formula & system & method & remark & result \\
\hline
an isolated pair of neutral K and Sb atoms & lowest electronic state found, relative to the separate atoms & scalar-relativistic MP2 & not checked against measurements & interatomic potential energy U(r) at r = 0.25 Å 10043.3 eV; interatomic potential energy U(r) at r = 0.3 Å 6639.6 eV; interatomic potential energy U(r) at r = 0.35 Å 4480.8 eV; interatomic potential energy U(r) at r = 0.4 Å 3150.4 eV; interatomic potential energy U(r) at r = 0.45 Å 2292.6 eV; interatomic potential energy U(r) at r = 0.5 Å 1719.9 eV \\
isolated neutral Li–S diatomic system & lowest state found, E(AB) − E(A) − E(B) & scalar-relativistic ωB97M-V & not checked against measurements & interatomic potential energy U(r) at r = 1.2 Å 6.894 eV; interatomic potential energy U(r) at r = 1.3 Å 3.728 eV; interatomic potential energy U(r) at r = 1.4 Å 1.461 eV; interatomic potential energy U(r) at r = 1.5 Å -0.118 eV; interatomic potential energy U(r) at r = 1.6 Å -1.185 eV \\
isolated neutral Mg–Mn diatomic system & lowest state found, E(AB) − E(A) − E(B) & scalar-relativistic LDA & not checked against measurements & interatomic potential energy U(r) at r = 0.15 Å 10300.1 eV; interatomic potential energy U(r) at r = 0.2 Å 5866.5 eV; interatomic potential energy U(r) at r = 0.25 Å 3697.8 eV; interatomic potential energy U(r) at r = 0.3 Å 2511.9 eV; interatomic potential energy U(r) at r = 0.35 Å 1705.2 eV; interatomic potential energy U(r) at r = 0.4 Å 1178.1 eV \\
isolated neutral H–He diatomic system & lowest state found, E(AB) − E(A) − E(B) & scalar-relativistic ωB97M-V & not checked against measurements & interatomic potential energy U(r) at r = 1.5 Å 0.515 eV; interatomic potential energy U(r) at r = 1.6 Å 0.394 eV; interatomic potential energy U(r) at r = 1.8 Å 0.231 eV; interatomic potential energy U(r) at r = 2 Å 0.135 eV; interatomic potential energy U(r) at r = 2.2 Å 0.078 eV \\
an isolated pair of neutral F and Nb atoms & lowest electronic state found, relative to the separate atoms & scalar-relativistic r2SCAN & not checked against measurements & interatomic potential energy U(r) at r = 0.5 Å 754.3 eV; interatomic potential energy U(r) at r = 0.6 Å 424.7 eV; interatomic potential energy U(r) at r = 0.7 Å 237.0 eV; interatomic potential energy U(r) at r = 0.8 Å 133.7 eV; interatomic potential energy U(r) at r = 0.9 Å 77.25 eV; interatomic potential energy U(r) at r = 1 Å 45.24 eV \\
isolated neutral Nb–Sn diatomic system & lowest state found, E(AB) − E(A) − E(B) & scalar-relativistic PBE0 & not checked against measurements & interatomic potential energy U(r) at r = 0.35 Å 8162.4 eV; interatomic potential energy U(r) at r = 0.4 Å 5598.7 eV; interatomic potential energy U(r) at r = 0.45 Å 3992.6 eV; interatomic potential energy U(r) at r = 0.5 Å 2953.7 eV; interatomic potential energy U(r) at r = 0.6 Å 1704.0 eV; interatomic potential energy U(r) at r = 0.7 Å 1001.6 eV \\
isolated neutral Sc–Bi diatomic system & lowest state found, E(AB) − E(A) − E(B) & scalar-relativistic Hartree-Fock & not checked against measurements & interatomic potential energy U(r) at r = 0.3 Å 9854.6 eV; interatomic potential energy U(r) at r = 0.35 Å 6622.2 eV; interatomic potential energy U(r) at r = 0.4 Å 4557.0 eV; interatomic potential energy U(r) at r = 0.45 Å 3234.1 eV; interatomic potential energy U(r) at r = 0.5 Å 2367.5 eV; interatomic potential energy U(r) at r = 0.6 Å 1340.5 eV \\
isolated neutral H–Nb diatomic system & lowest state found, E(AB) − E(A) − E(B) & scalar-relativistic r2SCAN & not checked against measurements & interatomic potential energy U(r) at r = 0.05 Å 7832.8 eV; interatomic potential energy U(r) at r = 0.07 Å 4904.6 eV; interatomic potential energy U(r) at r = 0.1 Å 2874.4 eV; interatomic potential energy U(r) at r = 0.125 Å 1996.8 eV; interatomic potential energy U(r) at r = 0.15 Å 1449.7 eV; interatomic potential energy U(r) at r = 0.2 Å 842.0 eV \\
isolated neutral S–Ti diatomic system & lowest state found, E(AB) − E(A) − E(B) & scalar-relativistic r2SCAN & not checked against measurements; r2SCAN's free Ti atom has a configuration that isn't the lowest in CCSD(T) & interatomic potential energy U(r) at r = 0.8 Å 186.6 eV; interatomic potential energy U(r) at r = 0.9 Å 113.2 eV; interatomic potential energy U(r) at r = 1 Å 69.44 eV; interatomic potential energy U(r) at r = 1.1 Å 43.93 eV; interatomic potential energy U(r) at r = 1.2 Å 27.97 eV; interatomic potential energy U(r) at r = 1.3 Å 17.27 eV \\
isolated neutral Tc–I diatomic system & lowest state found, E(AB) − E(A) − E(B) & scalar-relativistic r2SCAN & not checked against measurements & interatomic potential energy U(r) at r = 0.8 Å 642.9 eV; interatomic potential energy U(r) at r = 0.9 Å 408.4 eV; interatomic potential energy U(r) at r = 1 Å 267.1 eV \\
isolated neutral Si–Co diatomic system & lowest state found, E(AB) − E(A) − E(B) & scalar-relativistic LDA & not checked against measurements & interatomic potential energy U(r) at r = 1.1 Å 28.30 eV; interatomic potential energy U(r) at r = 1.2 Å 15.98 eV; interatomic potential energy U(r) at r = 1.3 Å 8.338 eV; interatomic potential energy U(r) at r = 1.4 Å 3.427 eV; interatomic potential energy U(r) at r = 1.5 Å 0.252 eV; interatomic potential energy U(r) at r = 1.6 Å -1.781 eV \\
isolated neutral Y–Nb diatomic system & lowest state found, E(AB) − E(A) − E(B) & scalar-relativistic ωB97M-V & not checked against measurements & interatomic potential energy U(r) at r = 1.4 Å 31.13 eV; interatomic potential energy U(r) at r = 1.5 Å 18.58 eV; interatomic potential energy U(r) at r = 1.6 Å 10.46 eV; interatomic potential energy U(r) at r = 1.8 Å 2.241 eV; interatomic potential energy U(r) at r = 2 Å -0.412 eV; interatomic potential energy U(r) at r = 2.2 Å -1.291 eV \\
isolated neutral Sb–Bi diatomic system & lowest state found, E(AB) − E(A) − E(B) & scalar-relativistic PBE0 & not checked against measurements; lacks spin-orbit coupling, which matters here & interatomic potential energy U(r) at r = 2 Å 2.847 eV; interatomic potential energy U(r) at r = 2.2 Å -0.906 eV; interatomic potential energy U(r) at r = 2.4 Å -2.285 eV \\
isolated neutral O–Rb diatomic system & lowest state found, E(AB) − E(A) − E(B) & scalar-relativistic PBE0 & not checked against measurements & interatomic potential energy U(r) at r = 0.45 Å 847.9 eV; interatomic potential energy U(r) at r = 0.5 Å 630.3 eV; interatomic potential energy U(r) at r = 0.6 Å 368.0 eV; interatomic potential energy U(r) at r = 0.7 Å 218.8 eV; interatomic potential energy U(r) at r = 0.8 Å 128.2 eV; interatomic potential energy U(r) at r = 0.9 Å 74.62 eV \\
isolated neutral S–Co diatomic system & lowest state found, E(AB) − E(A) − E(B) & scalar-relativistic r2SCAN & not checked against measurements; r2SCAN's free Co atom has a configuration that isn't the lowest in CCSD(T) & interatomic potential energy U(r) at r = 1.4 Å 4.819 eV; interatomic potential energy U(r) at r = 1.5 Å 0.921 eV; interatomic potential energy U(r) at r = 1.6 Å -1.518 eV; interatomic potential energy U(r) at r = 1.8 Å -3.713 eV \\
isolated neutral Sr–Ag diatomic system & lowest state found, E(AB) − E(A) − E(B) & scalar-relativistic CCSD(T) & not checked against measurements & interatomic potential energy U(r) at r = 1.6 Å 16.20 eV; interatomic potential energy U(r) at r = 1.8 Å 7.155 eV; interatomic potential energy U(r) at r = 2 Å 2.921 eV; interatomic potential energy U(r) at r = 2.2 Å 0.798 eV; interatomic potential energy U(r) at r = 2.4 Å -0.307 eV; interatomic potential energy U(r) at r = 2.6 Å -0.860 eV \\